HSE06 hybrid DFT run on ordered Ta0.6Nb0.4 (I4/mmm, No. 139), Nb_Ta^0 (next to 8 Nb), periodic cell with 25 atoms finished: average DOS within approximately ±0.4 eV of the Fermi level = 1.135 states/eV per atom
DFT-LDA run on AlAsO4 (Cmmm, No. 65) finished: me* = 0.32 m_0
PET-MAD-S 1.6 (machine-learned potential) run on Li2MgZrSe4 (P2/m, No. 10) finished: mean atomic volume = 20.6 A^3/atom
revTPSS run on LuBiO4 (C2/c, No. 15), V_Lu^0, 24-atom cell, chemical potentials of the pure elements (remark: doubtful: it includes the strain energy of another functional's geometry) finished: defect formation enthalpy ΔHf = 14.49 eV
r2SCAN meta-GGA run on Y4ScS5 (I4/mmm, No. 139), V_S^0 (next to 1 Sc and 5 Y), 50-atom cell, chemical potentials of the pure elements finished: defect formation enthalpy ΔHf = 4.47 eV
r2SCAN meta-GGA run on LaIrRhAs2 (Cmme), P substituting for As (4-fold site), 1 in 12 finished: ΔE_sub = -0.67 eV
DFT (PBEsol) run on ordered CdS0.8Te0.2(100) surface (I-4m2, No. 119), 6.3 Å thick film finished: VBM depth below vacuum = 5.23 eV
r2SCAN meta-GGA run on Be12Nb (I4/mmm, No. 139), V_Nb^0, periodic cell with 52 atoms finished: mean outward NN displacement Δr around the defect = 0.004 Å, maximum atomic displacement in the host lattice = 0.045 Å
HSE06 hybrid DFT run on ordered In0.4Al0.6As(010) surface (Cm, No. 8), 8.3 Å thick film finished: calculated direct band gap = 2.026 eV
DFT (PBEsol) run on NbMnRuIr (F-43m), (110) surface, 4.4 Å film finished: average DOS within approximately ±0.2 eV of the Fermi level = 1.046 states/eV per atom, electron spin polarization in an energy window around EF = 19.29 %, largest single-site spin moment (m_max) = 3.584 μ_B
DFT (PBEsol) run on ScMn3Ni8 (P3m1, No. 156), Zn_Ni (site 1 of 4), 1 in every 24 substituted finished: ΔE_sub = -0.14 eV
rVV10 run on ZrNiBi (Cmcm, No. 63), sheet, 2 layers thick finished: WF = 4.26 eV
HSE06 hybrid DFT run on WMn2Si (Fm-3m, No. 225) finished: calculated bandgap energy = 0.00 eV
r2SCAN meta-GGA run on Au15AgIn4 (P4/mmm), Al substituting for In (site 2 of 2), 1 in 8 (remark: doubtful: this method may have relaxed the cell to another structure than the given one) finished: ΔE_sub = -0.17 eV
r2SCAN meta-GGA run on IrRhGe4 (Fddd), As substituting for Ge, 1 in 16 finished: average DOS within approximately ±0.4 eV of the Fermi level = 0.344 states/eV per atom
DFT (PBEsol) run on antifluorite Be2C finished: me* = 0.30 m_0